Compound  Case  Functional  Remark  Transition level above valence band of amorphous ZrO2 (0/-1) [eV]
vacant O site near the boundary between non-crystalline ZrO<sub>2</sub> and non-crystalline Al<sub>2</sub>O<sub>3</sub>  at a depth of 0.1 Å in amorphous Al<sub>2</sub>O<sub>3</sub> from interface 1, with 2 Al and 1 Zr nearest neighbors  HISS  one site in one model; the glass itself may hold the carrier; the same calculation in HSE06 missed its lab check  5.28